With DFT (r2SCAN), we obtain for Ba2Ag3AuIn4 in P-4m2, #115 a density of 7.75 g/cm³.
Calculations on Hf2W3Si4 in P2_1/c, #14 with DFT (r2SCAN) yield a permittivity at 633 nm (ε1) of -1.4 and a permittivity at 633 nm (ε2) of 20.
With DFT (r2SCAN), we obtain for Ti2MnIr2AuAl2 in P-4m2, #115 a colour CIELAB (L*) of 78, a colour CIELAB (a*) of -2, a colour CIELAB (b*) of -1 and a colour CIELAB (C*) of 2.
With DFT (r2SCAN), we obtain for ordered Nb3Sn0.75Ge0.25 in Pmmm, #47 a permittivity at 633 nm (ε1) of 2.2 and a permittivity at 633 nm (ε2) of 25.
With DFT (r2SCAN), we obtain for Sc2Hf3Fe2 in C2/m, #12 a plasma frequency of 2.26 eV, a rms Fermi velocity of 2.20 ×10⁵ m/s, a resistivity times mean free path of 22.5 ×10⁻¹⁶ Ω m², a lowest plasma frequency of 1.40 eV, a highest plasma frequency of 2.72 eV and a resistivity times mean free path along best axis of 16.2 ×10⁻¹⁶ Ω m².
With r²SCAN shifted to the HSE06 gap, we obtain for Li2Nb2SeS3 in P3m1, #156 a calculated onset above band gap of 0.69 eV, an onset of direct absorption at 10 per μm of 1.90 eV, a direct absorption at 589 nm of 20 per μm and an efficiency of an ideal solar cell 0.5 μm thick by direct absorption of 14.8 %.
With r²SCAN+U, we obtain for CsRb2UF6 in R3, #146 a nearest neighbours (U–F) of 2.33 Å, a nearest neighbours (Rb–F) of 2.73 Å and a nearest neighbours (Cs–F) of 2.92 Å.
With DFT (r2SCAN), we obtain for Sc2Al2Ge2C in I4/mmm a mean Bader charge (Sc) of 1.59 e, a mean Bader charge (Al) of 2.10 e, a mean Bader charge (Ge) of -2.14 e and a mean Bader charge (C) of -3.11 e.
Calculations on Sc(TeO3)F in Pnna, #52 with DFT (r2SCAN) yield an electron density of states mass of 1.8 m_e, an effective density of conduction states at 300 K of 5.8e+19 per cm³, a distance to the next conduction band of 0.00 eV, a hole mass of 2.5 m_e, a hole density of states mass of 3.8 m_e and an effective density of valence states at 300 K of 1.8e+20 per cm³.
Calculations on La6FeSn2S14 in P3, #143 with DFT (r2SCAN) yield a magnetic moment of 0.17 μB/atom.
Calculations on LaAl2CmO6 in Imm2 with DFT (r2SCAN) yield an electrons per atom (filled shells, Cm 6d) of 1.1, a band centre from the valence band top (filled shells, Cm 6d) of -3.33 eV, an electrons per atom (filled shells, Cm 5f) of 7.1, a band centre from the valence band top (filled shells, Cm 5f) of -1.32 eV, an electrons per atom (filled shells, O 2p) of 5.0 and a band centre from the valence band top (filled shells, O 2p) of -2.91 eV.
With r²SCAN+rVV10, we obtain for NbSeSBr2 in P-1 an electrons per atom (filled shells, Nb 4d) of 4.0, an electrons per atom (filled shells, Se 4p) of 4.0, a band centre from the valence band top (filled shells, Se 4p) of -3.63 eV, an electrons per atom (filled shells, S 3p) of 4.1, a band centre from the valence band top (filled shells, S 3p) of -3.99 eV and an electrons per atom (filled shells, Br 4p) of 5.3.
Calculations on K3GeF7 in P4/mbm, #127 with r²SCAN shifted to the HSE06 gap yield a refractive index at 589 nm (across c) of 1.41 and a refractive index at 589 nm (along c) of 1.42.
Calculations on Y3Pt2Ge4 in C2/m, #12 with DFT (r2SCAN) yield a mean Bader basin volume (Y) of 15.6 Å³, a mean Bader basin volume (Pt) of 26.9 Å³ and a mean Bader basin volume (Ge) of 21.5 Å³.
Calculations on RbPb2Br5 in I4/mcm, #140 with r²SCAN+rVV10 yield a gap slope with pressure of -42.4 meV/GPa, a calculated gap slope with log volume of 0.83 eV, a calculated least direct gap slope with log volume of 1.97 eV and a hydrostatic bulk modulus of 19.6 GPa.
Calculations on LuSBr in Pmmn, #59 with r²SCAN+rVV10 yield a gap slope with pressure of -99.1 meV/GPa, a calculated gap slope with log volume of 1.84 eV, a calculated least direct gap slope with log volume of 1.84 eV and a hydrostatic bulk modulus of 18.5 GPa.
Calculations on SrMgRhZn2 in P4/mmm, #123 with DFT (r2SCAN) yield a shear modulus of 17.7 GPa, a Young's modulus of 48.6 GPa, a Poisson ratio of 0.37, a density of 5.01 g/cm³, a hydrostatic bulk modulus of 61.9 GPa and a universal anisotropy index of 20.
Calculations on V5Au in Cmmm with DFT (r2SCAN) yield a mean Bader charge (V) of 0.34 e and a mean Bader charge (Au) of -1.69 e.
Calculations on SrHgBe2F8 in C2/m, #12 with DFT (r2SCAN) yield a formation energy of -3.19 eV/atom.
Calculations on La2MgPt3Sn4 in P-4m2, #115 with DFT (r2SCAN) yield a formation energy of -0.91 eV/atom.
With DFT (r2SCAN), we obtain for Sc3GaAl2 in P4/mmm, #123 a formation energy of -0.52 eV/atom.
With DFT (r2SCAN), we obtain for Pd3CuAg in P-1, #2 a mean Bader basin volume (Pd) of 15.7 Å³, a mean Bader basin volume (Cu) of 11.6 Å³ and a mean Bader basin volume (Ag) of 15.1 Å³.
Calculations on Ag2Au6Sb in C2/m, #12 with DFT (r2SCAN) yield an interband ε2 (0.5 eV) of 108, an interband ε2 (0.75 eV) of 59, an interband ε2 (1 eV) of 44, an interband ε2 (1.25 eV) of 34, an interband ε2 (1.5 eV) of 27 and an interband ε2 (2 eV) of 14.
Calculations on Sc5Ir6Ga in Immm, #71 with DFT (r2SCAN) yield a plasma frequency of 1.98 eV, a rms Fermi velocity of 4.97 ×10⁵ m/s, a resistivity times mean free path of 66.4 ×10⁻¹⁶ Ω m², a lowest plasma frequency of 1.85 eV, a highest plasma frequency of 2.06 eV and a resistivity times mean free path along best axis of 64.1 ×10⁻¹⁶ Ω m².
With r²SCAN+rVV10, we obtain for Ba4Ge2Te5Se3 in P1, #1 an electrons per atom (filled shells, Ba 5p) of 6.0, a band centre from the valence band top (filled shells, Ba 5p) of -13.11 eV, an electrons per atom (filled shells, Ge 4s) of 1.3, a band centre from the valence band top (filled shells, Ge 4s) of -9.44 eV, an electrons per atom (filled shells, Ge 4p) of 2.5 and an electrons per atom (filled shells, Te 5s) of 1.8.
With r²SCAN+rVV10, we obtain for Rb2CuTaS4 in Fddd, #70 an electron density of states mass of 4.8 m_e, an effective density of conduction states at 300 K of 2.7e+20 per cm³, a distance to the next conduction band of 0.00 eV, a hole mass of 2.9 m_e, a hole density of states mass of 8.1 m_e and an effective density of valence states at 300 K of 5.8e+20 per cm³.
With DFT (r2SCAN), we obtain for LaYNiCu in Amm2 an elastic constant (C44) of 12.5 GPa, an elastic constant (C55) of 20.9 GPa and an elastic constant (C66) of 20.4 GPa.
Calculations on K2Ba3Br8 in Cmmm with r²SCAN+rVV10 shifted to the HSE06 gap yield a refractive index at long wavelengths of 1.74, an electronic permittivity of 3.03, a refractive index at 589 nm of 1.77, a birefringence at long wavelengths of 0.013, a birefringence at 589 nm of 0.015 and a Abbe number of 34.
Calculations on C10H8CdN6S2 in Cmce with r²SCAN+rVV10 yield an elastic constant (C44) of 3.5 GPa, an elastic constant (C55) of 11.2 GPa and an elastic constant (C66) of 7.7 GPa.
Calculations on NaAg3HfSe4 in P-43m, #215 with r²SCAN with spin–orbit coupling yield a valence split off energy of 0.059 eV, a valence spin splitting of 0.00 meV and a conduction spin splitting of 0.00 meV.
Calculations on C7H8N2O2 in P-1, #2 with r²SCAN+rVV10 yield an energy above hull of 284 meV/atom, a cohesive energy of 4.80 eV/atom and a density of 1.46 g/cm³.
With DFT (r2SCAN), we obtain for YNi2In5 in Immm, #71 a mean Bader basin volume (Y) of 19.2 Å³, a mean Bader basin volume (Ni) of 17.6 Å³ and a mean Bader basin volume (In) of 22.3 Å³.